r2SCAN meta-GGA gives an O atom (bonded to 1 Ga and 3 Zn; to 1 Ga and 2 Zn without the defect; 3.22 Å from the defect) at an O vacancy (charge 0; the missing O was bonded to 1 In, 2 Ga and 1 Zn; nearest metals Zn at 1.7 Å, Ga at 1.8 Å, Ga at 1.9 Å, In at 2.5 Å and Zn at 3.7 Å) in InGaZnO₄ in a low-density amorphous state at 5.24 g/cm³ (remark: not checked against measurements; a learned potential made the glass; with the core hole its sign may differ) an O 1s binding energy shift in the initial-state approximation, relative to the O mean in the pristine film of 0.41 eV and an initial-state O 1s core-level binding energy shift relative to the same atom in the defect-free structure of 0.49 eV.